the (001) Ti5Ru6Al surface (Immm, no. 71) (6.4 Å slab) was studied in PET-OMat-S (machine-learned potential), where its surface energy σ equals 2.65 J/m^2. the (110) Sc2ZnGa surface (Fm-3m, no. 225) (4.7 Å slab) was studied in PBEsol (remark: doubtful), where its mean density of states in a window of roughly ±0.2 eV centred on EF equals 1.177 states/eV per atom. A neutral Sn-on-Ag antisite (site 1 of 7) in AuAg12Sn3 (Amm2) (32-atom cell) was studied in HSE06, where its mean density of states in a window of roughly ±0.4 eV centred on EF equals 0.234 states/eV per atom. Within HSE06, the (10-10) EuHgPb surface (P6_3mc, no. 186) (17.2 Å slab) (remark: doubtful) is found to have a mean density of states in a window of roughly ±0.2 eV centred on EF of 0.263 states/eV per atom. Within r2SCAN, gold on the zinc site (Au(Zn)) (site 2 of 3) in CaSc2Zn9 (C2/m, no. 12) (1/27 substitution) is found to have a lattice parameter a of 9.151 Å, a unit cell dimension b of 5.282 Å, a lattice constant c of 8.924 Å, an average distance from the dopant site to its 6 nearest neighbors of 2.666 Å and a change in average atomic volume of 0.776 %. Within TASK, CaGe2O5 (P-1) is found to have a calculated largest energy gap near the Fermi level of 4.429 eV and a calculated energy separation between the highest filled and lowest empty states of 4.429 eV. A neutral sulfur-on-platinum antisite defect (S(Pt)) (next to 4 Se and 2 Te) in Pt4SSe5Te2 (Pm, no. 6) (supercell of 24 atoms) was studied in OFR2, where its mean density of states in a window of roughly ±0.4 eV centred on EF equals 0.254 states/eV per atom. Within TPSS, Sn5Ge7 (P2, no. 3) is found to have a mean density of states in a window of roughly ±0.4 eV centred on EF of 0.085 states/eV per atom. Within DSH, antimony on the selenium site (Sb(Se)) (site 1 of 4) in In3GaSe4 (P-6m2, no. 187) (1/24 substitution) (remark: doubtful) is found to have a M_tot per cell of 1 μ_B. Within r²SCAN-L, a neutral Ga vacancy in Zr4GaC2 (Cmcm) (42-atom cell, from the pure elements) (remark: doubtful: it includes the strain energy of another functional's geometry) is found to have a ΔEf of 2.68 eV. Silicon on the palladium site (Si(Pd)) in CsCl-type PdIn (1/16 substitution) was studied in LDA (remark: doubtful: it includes the strain energy of another functional's geometry), where its ΔE_sub equals 2.43 eV. Na2C2PN (Pmm2) was studied in PET-OMat-S (machine-learned potential) (remark: doubtful: the cell and its end members may not have kept one structure), where its mixing enthalpy with respect to Pmmn NaCN and Pmmn NaCP equals 70.15 meV/atom. Hf3Ni2Si4 (C2/m, no. 12) was studied in PBEsol, where its lowest zone-center optical phonon frequency (negative if imaginary) equals 92.59 cm-1. ZrTi3Ta4Ge4 (Amm2, no. 38) was studied in r2SCAN, where its cell volume per atom equals 17.5 Å^3/atom. The (001) surface of YRuO3 (Pnma) (5.1 Å film) was studied in r2SCAN, where its surface energy σ equals 1.44 J/m^2. Within r2SCAN, a neutral mercury vacancy (V(Hg)) (next to 1 S and 3 Se) in Hg2SSe (P3m1, no. 156) (36-atom supercell, referenced to the pure elements) is found to have a ΔEf of 2.11 eV. Within HSE06, Cd6MgZnS6Se2 (Fmm2) is found to have a mixing enthalpy with respect to Pmm2 Cd3ZnS3Se and Pmm2 Cd3MgS3Se of -0.245 meV/atom. Within PBEsol+DMFT, Ru substituting for Zn in ZnWO4 (P2/c) (1 in 4) is found to have a largest paramagnetic-state d-shell local moment at long times of 0.026 μ_B and a maximum short-time (τ = 0) d-shell moment of 1.026 μ_B. Within MGGAC, PbCl2F (I4/mmm, no. 139) is found to have an electron effective mass of 0.32 m_0. Within r²SCAN+rVV10, a neutral aluminum-on-phosphorus antisite defect (Al(P)) in NaAlPO4F (C2/c, no. 15) (supercell of 48 atoms) is found to have a calculated largest energy gap near the Fermi level of 6.019 eV and a calculated energy separation between the highest filled and lowest empty states of 0.242 eV. Si substituting for S (site 1 of 8) in AsS2 (P21) (1 in 16) was studied in r²SCAN+D3(BJ), where its ΔE_sub equals 2.33 eV. Within rVV10, ZrTiTe6 (P-1, no. 2) is found to have a calculated electronic band gap of 0.00 eV. Within MS1, a neutral lanthanum-on-zirconium antisite defect (La(Zr)) in LaZr2CrN4 (P2_1/m, no. 11) (supercell of 32 atoms) (remark: doubtful: differences from other cells or methods may come from unequal k-meshes, smearings or other settings) is found to have a largest single-site spin moment (m_max) of 1.734 μ_B. Within HSE03+SOC, SrAgAl6 (P4/mmm, no. 123) is found to have a mean density of states in a window of roughly ±0.4 eV centred on EF of 0.247 states/eV per atom.